molybdenum disilicide in #139, freestanding 1.81 nm thick membrane with (110) surface orientation, made, 8-atomic-layer slab, ordered F adsorption on the top side at 5.6 × 10¹⁴ atoms/cm², conduction along [11̄1̄] at 300 K, site-projected within atomic spheres | r²SCAN | relative contribution of adsorbed fluorine to the ballistic conductance: 1.4 % | relative contribution of atomic layer 1 from the top (molybdenum and silicon) to the ballistic conductance: 33.9 % | relative contribution of atomic layer 2 from the top (molybdenum and silicon) to the ballistic conductance: 8.2 % | relative contribution of atomic layer 3 from the top (molybdenum and silicon) to the ballistic conductance: 5.7 % | relative contribution of atomic layer 4 from the top (molybdenum and silicon) to the ballistic conductance: 4.6 % | relative contribution of atomic layer 5 from the top (molybdenum and silicon) to the ballistic conductance: 4.3 %
the reaction AlH3F* + TiF3* → TiHF3* + AlH2F* on Al-terminated Al3Ti(110) | rev-vdW-DF2 | breaking Al-H bond distance at the TS: 2.12 Å | H-Ti bond length in the transition state (forming bond): 3.09 Å | magnitude of the imaginary frequency at the transition state in the rigid-slab approximation: 267 1/cm | q_Bader(ads) at the TS: -3.24 e | zero-point vibrational energy correction to the forward reaction barrier: -0.05 eV